Computed values

Crystal & Symmetry & Theory & Remark & Result \\
\hline
Ca₄Al₆O₁₃(100) with a Pt(100) overlayer & - & r²SCAN+rVV10 & - & minimum atom–atom distance between film and substrate 2.08 Å; dipole-induced potential shift at the interface 1.32 eV \\
InAlN (37.5% In)/AlGaN (12.5% Al) heterojunction, (0001) orientation, at the in-plane lattice constant of In₀.₃₇₅Al₀.₆₂₅N & - & HSE06+SOC & - & calculated bandgap of In₀.₃₇₅Al₀.₆₂₅N 2.85 eV; calculated bandgap of Al₀.₁₂₅Ga₀.₈₇₅N 3.05 eV \\
MgAl₂S₄/SnS₂ van der Waals heterostructure & - & r²SCAN+rVV10 with HSE06 band edges & - & conduction band lineup (MgAl₂S₄ measured from SnS₂) 2.00 eV \\
Si(100)/MgO₂H₂(0001) stack & - & r²SCAN+rVV10 with HSE06 band edges & - & valence band lineup (Si measured from MgO₂H₂) 0.878 eV; conduction band lineup (Si measured from MgO₂H₂) -4.55 eV \\
MgAl₂S₄/In2Se3-tet van der Waals heterostructure & - & r²SCAN+rVV10 & - & areal binding energy 11.7 meV/Å^2; interface spacing 3.57 Å; interface dipole (ID) -0.0572 eV \\
ThO₂(110)/Si(100) stack, fit 4 & - & r²SCAN+rVV10 with HSE06 band edges & - & valence band lineup (ThO₂ measured from Si) -3.70 eV; conduction band lineup (ThO₂ measured from Si) 1.21 eV \\
BaCu₂Se₂(100) with a CrSb(101̄0) overlayer & - & r²SCAN+rVV10 & - & minimum atom–atom distance between film and substrate 2.56 Å; dipole-induced potential shift at the interface 0.580 eV \\
Ag₂ZnSnS₄(110) with a PdAs₂(100) overlayer, fit 2 & - & r²SCAN+rVV10 & this method failed a lab check: work of separation & separation work 0.584 J m-2 \\
C2/c SrSiO3(10-1) on Fm-3m RbBr(100) & - & r²SCAN+rVV10 with HSE06 band edges & - & valence band lineup (SrSiO₃ measured from RbBr) -0.157 eV; conduction band lineup (SrSiO₃ measured from RbBr) 0.941 eV \\
KF(100) with a cubic GaN(110) overlayer & - & r²SCAN+rVV10 & - & separation work 0.548 J m-2; minimum atom–atom distance between film and substrate 1.90 Å; dipole-induced potential shift at the interface 2.64 eV \\
CaB₂O₄(101) with a CoSi(100) overlayer & - & r²SCAN+rVV10 & - & minimum atom–atom distance between film and substrate 1.77 Å; dipole-induced potential shift at the interface 1.06 eV \\
triclinic HfZrO₄(001) [baddeleyite (001)] with a Nb(100) overlayer & - & r²SCAN+rVV10 & - & minimum atom–atom distance between film and substrate 2.02 Å; dipole-induced potential shift at the interface -0.198 eV \\
Si/SiGe (93.75% Ge) heterojunction, (001) orientation, at the in-plane lattice constant of Si₀.₆₈₇₅Ge₀.₃₁₂₅ & - & HSE06+SOC & - & conduction band lineup (Si₀.₀₆₂₅Ge₀.₉₃₇₅ measured from Si) 0.555 eV; valence band lineup (Si measured from Si₀.₀₆₂₅Ge₀.₉₃₇₅) -0.822 eV; calculated bandgap of Si 0.918 eV; calculated bandgap of Si₀.₀₆₂₅Ge₀.₉₃₇₅ 0.651 eV \\
CoSi(110) with a Na(110) overlayer & - & r²SCAN+rVV10 & - & separation work 1.54 J m-2; minimum atom–atom distance between film and substrate 2.79 Å; contact potential -2.16 eV \\
BP(111)B with a ZnO(0001)A overlayer & - & r²SCAN+rVV10 & - & separation work 3.81 J m-2; minimum atom–atom distance between film and substrate 1.51 Å; dipole-induced potential shift at the interface -2.03 eV \\
InAs(110) with a hexagonal C(0001) overlayer & - & r²SCAN+rVV10 & - & minimum atom–atom distance between film and substrate 3.59 Å; dipole-induced potential shift at the interface -0.214 eV \\
film of Pb(111) on Al-terminated 211 MAX-type Ti₂AlC(0001) & - & r²SCAN+rVV10 & - & ideal work of separation (W_sep) 1.19 J m-2; metal–substrate work of adhesion W_a (not exceeding 2σ_metal) 0.931 J m-2; wetting angle 0 deg; equilibrium interface separation d_eq 2.67 Å \\
tetragonal TiCo₄Ga₃ & I4/mmm, #139 & r2SCAN & - & ρ_calc 8.53 g/cm3; ΔE vs. competing phases 5 meV atom⁻¹; cohesive energy 4.36 eV atom⁻¹; electronic DOS g(E_F) 0.28 per eV per atom \\
AgAlSe₂(101)/BaSnO₃(110) stack & - & r²SCAN+rVV10 with HSE06 band edges & - & valence band lineup (AgAlSe₂ measured from BaSnO₃) 2.22 eV; conduction band lineup (AgAlSe₂ measured from BaSnO₃) 1.95 eV \\
cubic CdSe(110) with a W₅Si₃(110) overlayer & - & r²SCAN+rVV10 & this method failed a lab check: work of separation & separation work 1.80 J m-2 \\
film of Ga(100) on GeSe(100) & - & r²SCAN+rVV10 with HSE06 band edges & this method failed a lab check: a barrier's change between two metals on one substrate & n-SBH 0.762 eV; p-SBH 0.570 eV \\
film of Re(0001) on wurtzite-type ZnO(101̄0) & - & r²SCAN+rVV10 & this method failed a lab check: a work of adhesion's change between two substrates & ideal work of separation (W_sep) 1.94 J m-2; metal–substrate work of adhesion W_a (not exceeding 2σ_metal) 1.94 J m-2; wetting angle 113 deg \\
film of ThNi₂(101̄1) on CaTa₄O₁₁(112̄0) & - & r²SCAN+rVV10 with HSE06 band edges & this method failed a lab check: a barrier's change between two metals on one substrate & n-SBH 0.800 eV; p-SBH 4.15 eV \\
MoTeS/MoSe₂ van der Waals heterostructure & - & HSE06 with r²SCAN's spin-orbit shift & - & calculated bandgap of MoSe₂ 1.79 eV; calculated bandgap of MoTeS 1.49 eV \\